DFT results

According to ωB97M-V//ωB97X-D3(BJ), gaseous AsH(NMe2) (name: (dimethylamido)hydridoarsenic) has a change in the cation's energy on relaxing from the neutral's geometry of -0.23 eV and a change in the anion's energy on relaxing from the neutral's geometry of -0.51 eV.

According to ωB97M-V//ωB97X-D3(BJ), gaseous Cu(acac)(C2H4) (name: (acetylacetonato)(ethylene)copper) has a change in the cation's energy on relaxing from the neutral's geometry of -0.34 eV.